Computed values

Cs3CuO2 (space group P41212) / r2SCAN+U / ρ 5.00 g/cm^3
ScAl(BO₃)₂ (space group No. 148), no spin / r2SCAN+U / ρ 3.53 g/cm^3
Sb₂TeSe₂ (space group No. 164) / r2SCAN+rVV10 / ρ 5.96 g/cm^3 / formation energy ΔE_cp relative to the most competing phases 52 meV per atom / E_coh per atom 2.89 eV atom⁻¹
Cs₄Pd (space group No. 139) / r2SCAN+rVV10 / ρ 2.60 g/cm^3 / formation energy ΔE_cp relative to the most competing phases 111 meV per atom / E_coh per atom 1.41 eV atom⁻¹ / Fermi-level density of states 0.79 per eV per atom
Sr₃PbTe₄ (space group No. 166) / r2SCAN+rVV10 / ρ 5.59 g/cm^3 / formation energy ΔE_cp relative to the most competing phases 14 meV per atom / E_coh per atom 4.01 eV atom⁻¹
beta-sodium borohydride (space group No. 137) / r2SCAN+rVV10 / ρ 1.20 g/cm^3 / formation energy ΔE_cp relative to the most competing phases -85 meV per atom / E_coh per atom 3.19 eV atom⁻¹ [expt.: NaBH4 (Fm-3m): density 1074 kg/m³ (298 K)]
Ca₂MgN₂ (space group No. 14) / r²SCAN / ρ 2.81 g/cm^3 / formation energy ΔE_cp relative to the most competing phases 61 meV per atom / E_coh per atom 4.00 eV atom⁻¹
Mg₃Hf₅N₈ (space group No. 166) / r²SCAN / ρ 9.96 g/cm^3 / formation energy ΔE_cp relative to the most competing phases 20 meV per atom / E_coh per atom 6.44 eV atom⁻¹ / Fermi-level density of states 0.13 per eV per atom
PdTe₃ (space group No. 166) / vdW-DF3-opt2 / ρ 7.78 g/cm^3 / formation energy ΔE_cp relative to the most competing phases 46 meV per atom / Fermi-level density of states 0.60 per eV per atom
Co₂AlB₂ (space group No. 65) / r²SCAN / ρ 6.26 g/cm^3 / formation energy ΔE_cp relative to the most competing phases 68 meV per atom / E_coh per atom 5.33 eV atom⁻¹ / Fermi-level density of states 0.36 per eV per atom
RhTe₃ (space group No. 14) / r2SCAN+rVV10 / ρ 7.90 g/cm^3 / formation energy ΔE_cp relative to the most competing phases 17 meV per atom / E_coh per atom 3.69 eV atom⁻¹
Cs2Ni2W3O12 (space group C2/m) / r2SCAN+U / ρ 6.31 g/cm^3 / formation energy ΔE_cp relative to the most competing phases 116 meV per atom
W₃MoAl₄B₄ (space group No. 38) / r²SCAN / ρ 9.58 g/cm^3 / formation energy ΔE_cp relative to the most competing phases -2 meV per atom / E_coh per atom 6.09 eV atom⁻¹ / Fermi-level density of states 0.18 per eV per atom
Sn₄WO₁₁ (space group No. 2) / GGA-PBEsol / ρ 7.19 g/cm^3 / formation energy ΔE_cp relative to the most competing phases 29 meV per atom
NiSc₆N₄ (space group No. 139) / r²SCAN / ρ 4.40 g/cm^3 / formation energy ΔE_cp relative to the most competing phases 18 meV per atom / E_coh per atom 6.03 eV atom⁻¹ / Fermi-level density of states 0.25 per eV per atom
ordered Zn₂Ga₀.₅Al₀.₅ (space group No. 187) / r²SCAN / ρ 6.39 g/cm^3 / formation energy ΔE_cp relative to the most competing phases 90 meV per atom / E_coh per atom 1.96 eV atom⁻¹ / Fermi-level density of states 0.35 per eV per atom
Cs₃InAs₂ (space group No. 61) / r2SCAN+rVV10 / ρ 4.46 g/cm^3 / formation energy ΔE_cp relative to the most competing phases 27 meV per atom / E_coh per atom 2.45 eV atom⁻¹
BaSr₃Mn₄O₁₂ (space group No. 229) / r2SCAN+U / ρ 6.02 g/cm^3 / formation energy ΔE_cp relative to the most competing phases 71 meV per atom
Au₂Si (space group No. 225) / r²SCAN / ρ 13.07 g/cm^3 / E_coh per atom 3.79 eV atom⁻¹ / Fermi-level density of states 0.349 per eV per atom
Sb₂TeS₂ (space group No. 62) / r2SCAN+D4 / ρ 4.86 g/cm^3 / formation energy ΔE_cp relative to the most competing phases 27 meV per atom
pyrite-type GeN2 (space group Pa-3) / r²SCAN / ρ 6.53 g/cm^3 / formation energy ΔE_cp relative to the most competing phases 325 meV per atom / E_coh per atom 4.29 eV atom⁻¹
Bi₄O₄TeCl₂ (space group No. 139) / r²SCAN / ρ 8.46 g/cm^3 / formation energy ΔE_cp relative to the most competing phases 16 meV per atom / E_coh per atom 3.51 eV atom⁻¹
Lu₇SbSe₇ (space group No. 216) / r²SCAN / ρ 8.63 g/cm^3 / formation energy ΔE_cp relative to the most competing phases 16 meV per atom / E_coh per atom 5.20 eV atom⁻¹ / Fermi-level density of states 0.35 per eV per atom
Mn₂TiO₆ (space group No. 8) / r2SCAN+U / ρ 4.59 g/cm^3